[r2SCAN] Cr at the coincidence interface of Ru(0001) with β-Si3N4(0001), one solute atom per 1.58 nm², matched at 25:3 surface cells, rotated by 30°, Si3N4 strained by 2.6% and 2.6% (remark: not checked against measurements; an idealized interface, with no sites tried inside the Si3N4; the fracture surfaces are metastable): ΔE_seg (free surface) for a solute moving from a bulk Ru substitutional site onto the Ru fracture surface, negative if bound = -0.40 eV
[r2SCAN] magnesium at the coincidence-lattice interface between Ru(0001) and the N-terminated (000-1) face of wurtzite-structure AlN, interfacial solute density of one atom per 0.76 nm², 4:3 surface cells in coincidence at 30°, AlN side strained by 0.5% and 0.5% (remark: not checked against measurements; an idealized interface, with no sites tried inside the AlN): ΔE_seg (free surface) for a solute moving from a bulk Ru substitutional site onto the Ru fracture surface, negative if bound = -1.76 eV